AgGa3As2Se2 (space group P-4m2) was studied in DFT-r2SCAN, where its lattice thermal conductivity in its best direction at 300 K by the Boltzmann equation in r2SCAN equals 3.09 W/(m K).

Within G0W0@PBEsol, Ca2Si3 (space group Cmcm) (start: PBEsol) is found to have a lifetime of electrons at 2 eV by G0W0 from PBEsol of 5.2 fs, an inelastic mean free path of electrons at 2 eV by G0W0 from PBEsol of 2.5 nm, a lifetime of holes at 2 eV by G0W0 from PBEsol of 6.4 fs, an inelastic mean free path of holes at 2 eV by G0W0 from PBEsol of 1.9 nm and an inelastic mean free path of electrons at 5 eV by G0W0 from PBEsol of 0.52 nm.

Within DFT-r2SCAN, ZnAlAsS (space group I212121) is found to have a volume of 21.3 Å³ per atom.

Within r2SCAN+rVV10, the (10-12) surface of Zr10In3Bi3 (space group P-62m) is found to have a work function of 4.06 eV.

Sr4GeN4 (space group P21/c) was studied in Boltzmann equation in r2SCAN, where its share of the lattice thermal conductivity that is tunnelling between modes at 300 K by the Boltzmann equation in r2SCAN equals 21.00 %, its ratio of the best direction's lattice thermal conductivity to the worst's at 300 K by the Boltzmann equation in r2SCAN equals 1.49, its lattice thermal conductivity in r2SCAN at 300 K in the worst direction equals 1.59 W/(m K), its mean width of the phonons, as a share of their frequency, at 300 K by the Boltzmann equation in r2SCAN equals 2.70 % and its mean lattice thermal conductivity at 300 K by the Boltzmann equation in r2SCAN equals 1.87 W/(m K).

Measurements on Zn2VO4 (Fd-3m) find a density of 5200 kg/m³. Zn2VO4 (space group Imma) was studied in DFT-r2SCAN, where its density equals 5.53 g/cm³, its energy above competing phases equals 25 meV/atom and its cohesive energy equals 4.75 eV/atom.

Nb2Sb4O11 (space group P-1) was studied in DFT-r2SCAN, where its net magnetic moment equals 0.00 μB per atom.

Within DFT-HSE06, NaInSi2O6 (space group C2/c) is found to have a lattice thermal conductivity along a at 300 K by the Boltzmann equation in HSE06 of 3.35 W/(m K), a lattice thermal conductivity along b at 300 K by the Boltzmann equation in HSE06 of 3.01 W/(m K), a lattice thermal conductivity along c at 300 K by the Boltzmann equation in HSE06 of 5.98 W/(m K), a free path beyond which half of the heat is carried at 300 K by the Boltzmann equation in HSE06 of 12.6 nm, a mean lattice thermal conductivity with one isotope of each element at 300 K by the Boltzmann equation in HSE06 of 4.11 W/(m K) and a share of the heat-carrying phonons' scattering that is by four-phonon collisions at 300 K by the Boltzmann equation in HSE06 of 14.4 %.

Mg4Te3Se (space group P-4m2) was studied in TASK, where its theoretical excess of the least direct gap over the band gap in TASK equals 0.00 eV.

Within DFT-r2SCAN, DyNi2B2 (space group C2/c) is found to have a volume of 11.9 Å³ per atom.

PtSnO4 (space group P2/m) was studied in DFT-r2SCAN, where its volume equals 11.5 Å³ per atom.

Lu3In5O12 (space group Ia-3d) was studied in DFT-HSE06, where its theoretical least direct gap equals 3.23 eV.